First-principles data

## rock salt AlN with Ca on 16.7% of the cation sites and Ge on 16.7% of the cation sites, stress-free, one quasi-random Al32Ca8Ge8N48 cell
r2SCAN+rVV10 results
remark: not checked against measurements
lattice parameter a: 4.241 Å

## transition state of the gas-phase ligand exchange AlH(CH3CH(CH3)O)(CH3) + SiH4 → AlH2(CH3CH(CH3)O) + SiH3CH3, singlet-state reaction
ωB97X-D3(BJ) results
r_Si–C (forming bond): 2.23 Å
Si–C Mayer bond order (forming bond): 0.54